Simulation summary

PBE0@PBE predicts that BaSrZr2O6 (Amm2) (+1.5% uniaxial strain along [010]) has a calculated band-gap energy of 5.79 eV.